compound & symmetry & system & functional & result & experiment \\
\hline
InSe & C2/m & -4.5% uniaxial strain along [001], other dimensions held & HSE06+D3 & calculated minimum direct band gap 2.021 eV; energy relative to the unstrained structure 4.023 meV atom⁻¹; σ_uniaxial (tensile > 0) -1.123 GPa & unstrained InSe (rhombohedral, R3m): smallest direct gap = 1.35 eV \\
zinc-blende AlP & F-43m & +3% biaxial strain in the (111) plane & optPBE-vdW & atomic volume 21.9 Å³/atom & - \\